Relaxed structures from a DFT study of interstitial H in amorphous In-Sn-Zn oxide (In:Sn:Zn = 3:1:2)

They can include metastable forms and reference structures, such as a clean host or a free molecule. Learned potentials proposed many of the starting structures, and made any amorphous part.

A periodic cell (HIn30O85Sn10Zn20, charge -1), relaxed in r2SCAN:
146
Lattice="12.3148 0 0 0 12.3148 0 0 0 12.3148" pbc="T T T"
O 5.676 6.762 0.055
O 3.51 8.288 0.073
O 11.039 11.538 0.147
In 3.493 3.861 0.204
In 3.022 10.324 0.157
In 7.78 2.571 0.334
Zn 11.457 2.696 0.494
O 1.524 11.761 0.542
Zn 1.869 1.409 0.57
O 2.035 5.261 0.627
O 10.197 8.504 0.728
Zn 6.628 10.931 0.795
O 6.149 1.421 0.937
In 9.849 5.367 0.916
O 8.196 6.649 0.879
O 11.843 4.58 1.006
Sn 6.633 5.372 1.131
Zn 2.319 7.134 1.143
O 6.66 9.004 1.145
O 8.92 0.946 1.289
O 4.992 4.229 1.531
Sn 11.826 8.004 1.657
Zn 8.557 8.346 1.804
In 4.992 8.002 1.924
O 11.637 1.502 1.989
O 8.023 4.106 2.013
O 2.106 2.715 2.063
In 12.286 11.823 2.072
O 3.018 9.835 2.231
H 3.611 6.93 2.358
In 1.019 4.569 2.47
O 10.607 6.63 2.558
O 12.043 9.793 2.615
O 6.306 11.401 2.742
O 1.104 7.487 2.785
In 6.145 1.215 2.988
Sn 9.899 1.308 3.02
O 6.088 6.25 3.004
O 8.806 9.739 3.021
In 4.34 10.925 3.334
In 4.573 4.773 3.49
O 1.412 12.069 3.61
O 2.609 5.142 3.728
O 4.252 0.647 3.84
In 2.362 1.644 3.818
O 10.121 3.114 3.791
O 5.203 8.958 3.95
In 1.613 9.416 3.877
O 10.867 12.127 3.923
O 8.054 1.359 4.019
O 5.897 3.105 3.973
In 8.112 3.82 4.091
In 7.163 9.97 4.297
In 10.422 10.095 4.277
O 0.054 4.864 4.385
In 10.802 6.252 4.613
Zn 6.215 6.814 5.007
O 3.156 10.613 5.054
O 0.714 1.953 5.221
O 9.061 5.33 5.246
O 3.402 2.899 5.304
In 1.764 6.157 5.306
O 2.569 8.077 5.335
O 7.544 8.079 5.267
O 10.435 8.184 5.317
O 0.105 10.045 5.298
Zn 11.409 3.184 5.365
O 5.133 5.221 5.547
In 0.437 12.145 5.585
O 8.795 10.496 5.699
O 5.733 10.782 5.855
Zn 8.231 1.599 5.954
Sn 5.334 3.154 6.021
Sn 4.219 9.198 6.019
Zn 4.054 12.243 5.954
O 7.341 3.393 6.125
O 0.018 6.682 6.427
O 9.867 2.599 6.57
Sn 8.908 8.651 6.627
In 1.899 3.076 6.685
Zn 12.148 8.626 6.69
O 5.158 1.263 6.823
O 5.147 7.608 6.781
O 2.192 0.119 6.881
O 0.022 3.736 7.176
In 8.815 4.587 7.203
O 11.286 12.014 7.181
O 2.358 5.272 7.255
Zn 7.001 11.29 7.256
Zn 4.36 5.768 7.392
O 8.047 0.653 7.609
O 8.467 6.942 7.832
O 4.859 3.745 7.923
O 3.832 10.026 7.88
O 10.472 9.047 7.952
O 7.608 9.513 7.964
In 10.059 1.128 8.082
Sn 0.081 5.483 8.132
O 0.833 9.756 8.109
In 6.546 7.783 8.414
O 10.401 5.213 8.469
Sn 2.231 11.2 8.512
In 4.218 1.77 8.697
O 2.338 2.692 8.705
Sn 11.416 10.702 8.744
O 8.007 3.935 9.035
O 5.529 6.125 9.061
O 12.103 7.157 9.203
O 6.57 11.493 9.294
Zn 7.191 1.028 9.383
O 0.589 12.216 9.429
O 10.851 2.314 9.547
Zn 2.609 4.897 9.482
In 9.991 7.176 9.473
O 3.647 12.275 9.467
In 0.591 2.286 9.722
O 9.818 11.645 9.678
In 6.048 4.191 9.837
O 2.567 6.911 9.761
Zn 8.087 10.316 9.798
In 4.832 10.53 9.881
O 0.695 4.546 9.954
O 5.706 2.037 10.134
In 9.73 3.967 10.224
In 1.155 8.392 10.206
O 5.737 8.648 10.224
O 2.52 10.058 10.381
O 8.713 8.507 10.527
O 11.821 9.788 10.525
O 4.089 4.716 10.711
In 4.34 7.025 10.786
O 8.383 1.48 10.865
O 10.402 5.812 11.152
Zn 0.302 11.841 11.31
Zn 10.185 9.584 11.562
O 0.362 1.725 11.676
O 7.01 4.297 11.741
Zn 0.249 5.576 11.661
Sn 9.406 0.074 11.77
Zn 4.962 0.969 11.76
O 3.332 1.96 11.809
Zn 7.162 8.067 11.754
O 8.17 10.854 11.849
O 4.889 11.277 12.007
O 9.727 3.399 12.255
O 0.588 7.533 12.276

A periodic cell (HIn30O85Sn10Zn20, charge -1), relaxed in HSE06:
146
Lattice="12.3148 0 0 0 12.3148 0 0 0 12.3148" pbc="T T T"
O 5.692 6.749 0.041
O 3.542 8.309 0.093
O 11.026 11.545 0.128
In 3.514 3.901 0.176
In 3.018 10.337 0.168
In 7.786 2.572 0.337
Zn 11.452 2.701 0.506
Zn 1.861 1.439 0.591
O 2.048 5.263 0.643
O 1.52 11.779 0.555
O 10.207 8.498 0.734
Zn 6.616 10.917 0.801
In 9.87 5.38 0.89
O 8.204 6.62 0.884
O 6.16 1.429 0.95
O 11.854 4.586 1.004
Sn 6.638 5.36 1.127
Zn 2.327 7.151 1.139
O 6.669 8.988 1.135
O 8.919 0.948 1.276
O 4.979 4.257 1.529
Sn 11.835 8.011 1.657
Zn 8.565 8.336 1.798
In 5.015 7.987 1.915
O 11.605 1.472 1.972
O 8.002 4.087 2.02
O 2.058 2.708 2.116
In 12.289 11.819 2.088
O 2.997 9.879 2.237
H 3.63 6.948 2.382
In 1.034 4.577 2.475
O 10.629 6.63 2.547
O 12.037 9.795 2.609
O 1.112 7.517 2.775
O 6.298 11.396 2.752
In 6.126 1.21 2.991
Sn 9.88 1.283 3.01
O 6.093 6.244 2.99
O 8.794 9.704 3.046
In 4.35 10.908 3.345
In 4.575 4.779 3.487
O 1.384 12.085 3.639
O 2.616 5.157 3.743
O 4.239 0.632 3.837
In 2.354 1.637 3.846
O 10.114 3.07 3.797
O 5.216 8.947 3.94
In 1.616 9.414 3.876
O 10.831 12.103 3.892
O 8.04 1.357 4.008
O 5.873 3.095 3.972
In 8.119 3.796 4.084
In 7.161 9.95 4.311
In 10.415 10.084 4.276
O 0.055 4.888 4.367
In 10.796 6.253 4.599
Zn 6.199 6.837 4.982
O 3.162 10.594 5.044
O 9.091 5.287 5.244
O 0.721 1.937 5.263
O 3.393 2.894 5.319
In 1.768 6.163 5.316
O 2.57 8.078 5.336
O 7.545 8.076 5.292
O 10.429 8.171 5.316
O 0.102 10.041 5.286
Zn 11.412 3.169 5.358
O 5.145 5.214 5.534
In 0.454 12.127 5.613
O 8.795 10.48 5.695
O 5.723 10.762 5.863
Zn 8.229 1.591 5.955
Sn 5.329 3.153 6.01
Sn 4.204 9.2 6.036
Zn 4.055 12.234 5.957
O 7.337 3.385 6.103
O 0.037 6.688 6.434
O 9.864 2.584 6.584
Sn 8.915 8.652 6.631
In 1.897 3.105 6.689
Zn 12.145 8.634 6.691
O 5.149 1.273 6.816
O 5.147 7.619 6.774
O 2.197 0.061 6.883
O 0.027 3.781 7.141
In 8.83 4.542 7.192
O 11.299 12.013 7.199
O 2.378 5.282 7.264
Zn 7.002 11.277 7.262
Zn 4.389 5.761 7.372
O 8.054 0.645 7.614
O 8.478 6.965 7.84
O 4.869 3.74 7.91
O 10.479 9.066 7.939
O 3.82 10.012 7.891
O 7.615 9.507 7.962
In 10.06 1.113 8.085
Sn 0.052 5.495 8.125
O 0.834 9.76 8.125
In 6.549 7.784 8.395
O 10.389 5.214 8.459
Sn 2.231 11.192 8.53
In 4.213 1.77 8.681
O 2.318 2.638 8.674
Sn 11.422 10.702 8.756
O 8.01 3.955 9.036
O 5.54 6.132 9.056
O 12.092 7.155 9.205
O 6.567 11.481 9.299
Zn 7.186 1.014 9.395
O 0.591 12.204 9.437
O 3.655 12.271 9.45
O 10.861 2.333 9.515
Zn 2.605 4.97 9.461
In 9.983 7.174 9.466
In 0.591 2.303 9.72
O 9.827 11.643 9.682
In 6.046 4.194 9.826
O 2.572 6.955 9.797
Zn 8.092 10.307 9.794
O 0.708 4.561 9.924
In 4.83 10.536 9.887
O 5.692 2.042 10.114
In 9.73 3.965 10.216
In 1.14 8.408 10.201
O 5.737 8.653 10.202
O 2.517 10.063 10.398
O 8.726 8.501 10.529
O 11.813 9.775 10.517
O 4.084 4.735 10.684
In 4.356 7.053 10.785
O 8.388 1.472 10.874
O 10.398 5.803 11.132
Zn 0.299 11.884 11.323
Zn 10.193 9.586 11.572
O 0.37 1.754 11.667
O 6.979 4.273 11.745
Zn 0.26 5.583 11.661
Zn 7.169 8.058 11.744
Sn 9.39 0.062 11.775
Zn 4.963 0.988 11.774
O 3.343 1.99 11.862
O 8.164 10.852 11.851
O 4.878 11.283 12.005
O 9.721 3.417 12.248
O 0.585 7.538 12.28

A periodic cell (HIn30O85Sn10Zn20, charge -1), relaxed in r2SCAN:
146
Lattice="12.3148 0 0 0 12.3148 0 0 0 12.3148" pbc="T T T"
O 9.727 3.519 0.052
In 3.401 3.742 0.143
In 3.068 10.349 0.214
O 3.687 8.229 0.311
O 11.085 11.228 0.285
In 7.824 2.496 0.35
Zn 11.486 2.819 0.502
O 1.509 11.804 0.532
Zn 1.806 1.408 0.602
O 2.171 5.328 0.647
O 10.18 8.183 0.602
In 9.949 5.591 0.781
Zn 6.859 11.133 0.81
O 6.317 1.1 0.9
O 11.907 4.787 0.957
O 6.842 9.121 0.996
Sn 6.59 5.253 1.131
Zn 2.283 7.207 1.11
O 9.017 0.915 1.276
O 8.18 6.451 1.352
O 4.911 4.158 1.467
Sn 11.848 8.015 1.644
In 5.229 8.061 1.804
Zn 8.582 8.284 1.81
O 11.714 1.5 1.915
O 2.133 2.796 2.135
O 7.695 3.809 2.087
In 12.271 11.775 2.058
O 2.931 9.925 2.251
In 1.056 4.644 2.471
O 10.73 6.665 2.629
O 1.205 7.576 2.711
O 11.982 9.753 2.657
O 6.339 11.389 2.8
O 5.774 6.282 2.884
In 6.163 1.204 2.975
Sn 9.966 1.327 2.978
O 8.832 9.716 2.977
In 4.354 10.89 3.345
In 4.482 4.607 3.462
O 2.669 5.458 3.59
O 1.38 12.039 3.626
O 10.196 3.139 3.728
O 5.228 8.926 3.748
O 4.231 0.615 3.838
In 2.335 1.614 3.81
In 1.59 9.432 3.9
O 10.872 12.128 3.912
O 8.098 1.385 3.985
O 5.802 3.013 3.987
In 8.165 3.767 4.083
In 7.16 9.944 4.246
In 10.406 10.087 4.275
O 0.144 4.871 4.383
In 10.839 6.237 4.648
Zn 6.064 6.865 4.891
O 3.144 10.589 5.065
O 0.718 1.927 5.239
O 3.35 2.986 5.246
O 9.093 5.289 5.227
O 7.483 8.044 5.19
Zn 11.423 3.179 5.337
In 1.807 6.136 5.346
O 10.385 8.174 5.323
O 0.077 10.03 5.322
O 2.53 8.097 5.4
O 5.138 5.201 5.495
In 0.416 12.134 5.591
O 8.734 10.489 5.662
Zn 8.237 1.55 5.916
O 5.659 10.696 5.877
Zn 4.002 12.236 5.922
Sn 5.311 3.131 6.005
O 7.325 3.356 6.071
Sn 4.108 9.216 6.167
O 0.02 6.683 6.411
O 9.86 2.577 6.513
Sn 8.828 8.628 6.581
In 1.882 3.067 6.698
Zn 12.085 8.611 6.697
O 5.086 1.242 6.8
O 5.109 7.611 6.764
O 2.171 0.072 6.917
O 0.016 3.806 7.069
In 8.78 4.535 7.171
Zn 6.993 11.291 7.219
O 11.313 12.044 7.19
O 2.434 5.261 7.251
Zn 4.414 5.728 7.346
O 8.037 0.647 7.577
O 8.391 6.947 7.79
O 4.85 3.71 7.906
O 10.399 9.063 7.898
O 7.555 9.516 7.936
O 3.729 9.977 8.02
In 10.063 1.163 8.072
Sn 12.266 5.478 8.124
O 0.787 9.775 8.153
O 10.308 5.216 8.422
In 6.503 7.785 8.406
Sn 2.152 11.229 8.595
In 4.192 1.73 8.691
O 2.298 2.622 8.696
Sn 11.337 10.69 8.712
O 7.937 3.847 8.972
O 5.514 6.101 9.06
O 12.002 7.186 9.139
O 6.583 11.533 9.28
Zn 7.25 1.069 9.397
O 10.901 2.456 9.429
Zn 2.614 4.949 9.367
In 9.885 7.212 9.425
O 3.613 12.242 9.522
O 9.814 11.724 9.57
O 0.551 12.232 9.581
In 0.59 2.243 9.827
In 6.02 4.145 9.831
Zn 8.152 10.44 9.763
O 0.711 4.635 9.858
O 2.546 6.936 9.887
In 4.874 10.561 9.877
O 5.676 1.993 10.116
In 1.037 8.348 10.204
O 5.628 8.631 10.193
In 9.59 3.907 10.259
O 8.639 8.597 10.472
O 11.645 9.716 10.486
O 2.262 10.074 10.574
O 4.038 4.664 10.677
O 8.453 1.569 10.829
In 4.356 6.94 10.827
O 9.996 5.841 11.011
Zn 0.354 11.292 11.333
H 11.101 1.252 11.519
Zn 7.104 8.218 11.604
Sn 9.715 0.221 11.727
Zn 5.048 0.884 11.744
O 6.988 4.209 11.734
Zn 0.598 5.425 11.671
Zn 10.024 9.636 11.73
O 0.82 2.646 11.804
O 8.379 11.015 11.802
O 3.434 1.784 11.993
O 4.931 11.184 11.977
O 5.851 6.759 12.295
O 0.62 7.551 12.252

A periodic cell (HIn30O85Sn10Zn20, charge -1), relaxed in HSE06:
146
Lattice="12.3148 0 0 0 12.3148 0 0 0 12.3148" pbc="T T T"
O 9.686 3.55 0.037
In 3.518 3.808 0.128
O 0.782 8.07 0.073
In 2.994 10.305 0.223
In 7.796 2.495 0.348
O 11.055 11.226 0.309
O 3.743 8.213 0.355
Zn 11.371 2.766 0.548
O 1.49 11.863 0.52
Zn 1.765 1.494 0.597
O 2.148 5.306 0.619
O 10.23 8.145 0.588
In 10.003 5.658 0.724
Zn 6.837 11.112 0.809
O 6.263 1.141 0.905
O 11.899 4.754 0.977
O 6.891 9.105 0.981
Sn 6.633 5.257 1.133
Zn 2.261 7.211 1.082
O 8.995 0.932 1.272
O 8.226 6.419 1.381
O 4.927 4.224 1.495
Sn 11.885 8.082 1.675
In 5.29 8.053 1.785
Zn 8.626 8.271 1.808
O 11.669 1.462 1.913
O 7.665 3.784 2.102
In 12.293 11.776 2.073
O 2.071 2.795 2.157
O 2.881 9.973 2.256
In 1.058 4.666 2.493
O 10.773 6.694 2.615
O 11.989 9.78 2.701
O 1.21 7.555 2.759
O 6.334 11.392 2.796
O 5.813 6.293 2.883
In 6.139 1.2 2.976
Sn 9.931 1.28 2.987
O 8.846 9.694 2.994
In 4.354 10.874 3.324
In 4.516 4.642 3.485
O 2.677 5.414 3.629
O 1.362 12.081 3.65
O 10.188 3.077 3.741
O 5.264 8.94 3.692
O 4.215 0.595 3.828
In 2.333 1.629 3.829
In 1.603 9.411 3.92
O 10.851 12.115 3.909
O 8.076 1.363 3.982
O 5.765 2.995 3.986
In 8.185 3.745 4.073
In 7.171 9.944 4.241
In 10.411 10.088 4.288
O 0.131 4.912 4.375
In 10.826 6.255 4.628
Zn 6.085 6.889 4.879
O 3.161 10.554 5.035
O 9.125 5.249 5.224
O 7.499 8.064 5.202
O 0.734 1.925 5.28
O 3.354 2.974 5.267
Zn 11.425 3.156 5.337
In 1.792 6.153 5.347
O 10.387 8.172 5.33
O 0.09 10.035 5.327
O 2.544 8.091 5.42
O 5.188 5.194 5.488
In 0.444 12.127 5.617
O 8.742 10.488 5.65
Zn 8.223 1.528 5.921
O 5.644 10.683 5.881
Zn 4.002 12.224 5.907
Sn 5.312 3.117 5.995
O 7.326 3.339 6.039
Sn 4.096 9.225 6.194
O 0.036 6.7 6.44
O 9.852 2.547 6.529
Sn 8.837 8.65 6.585
In 1.886 3.122 6.696
O 5.125 7.631 6.741
Zn 12.095 8.628 6.703
O 5.089 1.239 6.789
O 2.187 12.293 6.909
O 0.021 3.862 7.026
In 8.806 4.463 7.151
O 2.479 5.279 7.233
Zn 6.946 11.289 7.247
O 11.328 12.056 7.21
Zn 4.459 5.728 7.31
O 8.019 0.639 7.593
O 8.401 6.992 7.794
O 4.859 3.699 7.89
O 10.413 9.078 7.888
O 7.562 9.529 7.933
O 3.736 9.958 8.037
In 10.037 1.135 8.084
Sn 12.225 5.492 8.119
O 0.784 9.783 8.171
O 10.287 5.213 8.404
In 6.506 7.799 8.381
O 2.265 2.49 8.621
Sn 2.163 11.206 8.615
In 4.188 1.719 8.666
Sn 11.342 10.692 8.71
O 7.928 3.847 8.959
O 5.529 6.115 9.041
O 11.991 7.16 9.203
Zn 2.627 5.112 9.331
O 6.558 11.516 9.304
Zn 7.216 1.052 9.427
O 10.888 2.453 9.408
In 9.868 7.209 9.41
O 3.626 12.236 9.506
O 9.819 11.72 9.569
O 0.563 12.23 9.59
O 0.769 4.581 9.748
In 0.577 2.166 9.754
In 6.012 4.15 9.806
Zn 8.156 10.444 9.757
O 2.58 7.021 9.913
In 4.852 10.557 9.918
O 5.641 2.004 10.11
O 5.654 8.639 10.182
In 9.56 3.887 10.251
In 1.02 8.358 10.254
O 8.677 8.614 10.47
O 11.648 9.746 10.475
O 4.04 4.72 10.649
O 2.302 10.077 10.552
O 8.439 1.559 10.844
In 4.396 6.978 10.832
O 9.895 5.831 10.971
Zn 0.32 11.306 11.353
H 11.076 1.214 11.491
Zn 7.136 8.22 11.583
Sn 9.686 0.205 11.744
O 0.704 2.694 11.74
O 6.926 4.182 11.742
Zn 0.683 4.793 11.669
Zn 10.047 9.622 11.731
Zn 4.969 0.886 11.764
O 8.36 11.018 11.803
O 3.383 1.872 11.971
O 4.866 11.182 12.006
O 5.902 6.749 12.28
